hybrid DFT (HSE06) predicts that La2Sb4O8BrCl in I4/mmm, No. 139 has an E_form of -2.00 eV per atom.
hybrid DFT (HSE06) predicts that CdSiSbAs in I212121, No. 24 has an E_form of -0.08 eV per atom.
DFT (PBEsol) gives Sc2RuBi in P4/mmm, No. 123 an E_form of -0.56 eV per atom.
PET-OMat-S (machine-learned potential) predicts that GaAl4AsSb4 in R3m has an E_form of -0.17 eV per atom.
DFT (r2SCAN) predicts that Ti6MoWSi8 in Cmmm, No. 65 has an E_form of -0.39 eV per atom.
PET-MAD-S 1.6 (machine-learned potential) gives SrZn4Ge3 in P4/mmm, No. 123 an E_form of -0.25 eV per atom.
hybrid DFT (HSE06) gives Na2SnGeF4Br2 in Pm, No. 6 an E_form of -2.02 eV per atom.
DFT (LDA) gives a sheet of ScI3 in R-3 (1 layer) (remark: doubtful: it includes the strain energy of another functional's geometry) an E_form of -1.67 eV per atom.